DFT results

compound, case, theory, remark, chemical shift of the O K absorption edge onset vs. the same atom with the defect absent [eV], centre-of-gravity shift of the O K-edge absorption spectrum with respect to the same atom in the defect-free cell [eV]
amorphous InGaZnO4 of low density (5.24 g/cm³), "O atom (neighbours Ga at 1.89 Å (which has 4 O), In at 2.03 Å (4 O), Zn at 2.09 Å (4 O); 2.01 Å from the defect) at an O vacancy (charge 0; the missing O was bonded to 1 In, 2 Ga and 1 Zn; nearest metals Zn at 1.7 Å, Ga at 1.8 Å, Ga at 1.9 Å, In at 2.5 Å and Zn at 3.7 Å)", r2SCAN with half a core hole, such values missed their lab check; a learned potential made the glass, 0.08, -0.35
"In-Ga-Zn oxide (amorphous, 10:1:1 metal atomic ratio)", "O atom (neighbours Zn at 1.98 Å (which has 5 O), In at 2.19 Å (5 O), In at 2.24 Å (6 O), In at 2.37 Å (6 O); 2.38 Å from the defect) at an O vacancy (charge +2; the missing O was bonded to 2 In and 1 Zn; nearest metals In at 2.1 Å, Zn at 2.2 Å, In at 2.6 Å, In at 3.3 Å and In at 3.4 Å)", r2SCAN with a full core hole, such values missed their lab check; a learned potential made the glass, 0.21, -0.30